DFT results

Crystal & Symmetry & System & Method & PCE under solar illumination [%] & V$_{oc}$ under sunlight [V] & Short-circuit responsivity under the solar spectrum [mA/W] & J–V curve fill factor under solar irradiation [%] \\
\hline
CsSnSbTe$_{3}$ & No. 11 & light: sun, lifetime: 1, gap: G0W0, bands: semilocal & a photovoltaic cell's simulation (drift-diffusion, with G0W0's gap and AMSET on r2SCAN's bands) & 11.6 & 0.51 & 317 & 71 \\
Rb2PtTe2 & Immm & light: sun, lifetime: 1, gap: HSE06, bands: semilocal & a photovoltaic cell's simulation (drift-diffusion, with HSE06's gap and AMSET on r2SCAN's bands) & 5.1 & 0.81 & 83 & 76 \\